MnAg<sub>2</sub> (space group #71), double counting: following, bands: r2scan, kelvin: 600
functional: r2SCAN+DMFT at 600 K, paramagnetic, with an assumed rate for phonons
paramagnetic ρ<sub>DMFT</sub>(600 K): 35 μΩ·cm
Seebeck coefficient S of the paramagnetic phase at T = 600 K from DMFT: 16 μV/K

LiV2O4 (space group Fd-3m), double counting: following, bands: r2scan, kelvin: 600
functional: r2SCAN+DMFT at 600 K, paramagnetic, with an assumed rate for phonons
paramagnetic ρ<sub>DMFT</sub>(600 K): 367 μΩ·cm

SrSmNiO<sub>4</sub> (space group #107), double counting: following, bands: pbesol, kelvin: 600
functional: PBEsol+DMFT at 600 K, paramagnetic, with an assumed rate for phonons
paramagnetic ρ<sub>DMFT</sub>(600 K): 212 μΩ·cm
Seebeck coefficient S of the paramagnetic phase at T = 600 K from DMFT: -21 μV/K

CuNi<sub>2</sub>O<sub>4</sub> (space group #227), double counting: fixed, bands: r2scan, kelvin: 600
functional: r2SCAN+DMFT at 600 K with a fixed double counting, paramagnetic, with an assumed rate for phonons
paramagnetic ρ<sub>DMFT</sub>(600 K): 169 μΩ·cm

Co<sub>3</sub>TiO<sub>8</sub> (space group #14), double counting: fixed, bands: r2scan, kelvin: 600
functional: r2SCAN+DMFT at 600 K with a fixed double counting, paramagnetic, with an assumed rate for phonons
paramagnetic ρ<sub>DMFT</sub>(600 K): 380 μΩ·cm

FeZn<sub>3</sub> (space group #194), j: 0.95, double counting: fixed, bands: r2scan, kelvin: 600
functional: r2SCAN+DMFT at 600 K with J = 0.95 eV and a fixed double counting, paramagnetic, with an assumed rate for phonons
paramagnetic ρ<sub>DMFT</sub>(600 K): 144 μΩ·cm